{"formula": "ZrWMo2Si4", "sg": "Pmm2", "xc": "PET-OMat-S (machine-learned potential)", "incompressibility [GPa]": 169}
{"formula": "Sb2Se3", "sg": "C2/m", "xc": "PBE+D3(BJ)", "formation enthalpy [eV/atom]": -0.24, "observed": "Sb2Se3 (Pnma): formation enthalpy -127.7 kJ/mol (298 K)"}